HfZr5N3 (Cmmm), (130) surface, ending in 3 Zr over 3 N by r²SCAN -> workfunction 3.4 eV
InAl2As3 (Cc, no. 9), substitutional magnesium on the indium site by DD-RSH-CAM -> transition level ε(0/1−) measured from the VBM 0.04 eV, transition level ε(0/1−) measured down from the CBM 2.13 eV